Calculated properties

1. Cr₂HfN₄Zr (No. 65): DFT (PBE) magnetic moment per atom 0.7 μB/atom
2. MnAg (Pm-3m): RPBE (remark: not the ground state) magnetic moment per atom 2.1 μB/atom
3. O₄TaTi (No. 115), under an applied pressure of 12 GPa: DFT (r2SCAN) magnetic moment per atom 0.2 μB/atom
4. Ru3O4 (I41/amd), on the lattice of Fe3O4: DFT (PBE) magnetic moment per atom 0.1 μB/atom